DFT results

## Ca5P8 [C2/m], +1% biaxial strain in the (001) plane
PBEsol results
calculated smallest direct gap: 1.035 eV

## Cd2Zn5Te7 [R3m]
PBEsol results
calculated smallest direct gap: 0.841 eV

## C₂₀H₁₈N₄ [P1̄, No. 2]
HSE06+D3(BJ) results
remark: doubtful: the cell isn't fully relaxed
calculated smallest direct gap: 2.976 eV

## SNF [P-421c]
HSE06+D3(BJ) results
calculated smallest direct gap: 5.022 eV
median energy of the optical transitions: 10.80 eV

## BaBiCuS3 [Cmcm]
HSE06 results
calculated smallest direct gap: 2.313 eV

## Na₂LiCoH₆ [Fm3̄m, No. 225]
MN12-SX results
calculated smallest direct gap: 5.353 eV

## Sn₃Pb₄SeTe₆ [C2/m, No. 12]
HSE06 results
calculated smallest direct gap: 0.559 eV

## CsNa2VSe4 [I-42m]
DD-PBE0 results
calculated smallest direct gap: 2.245 eV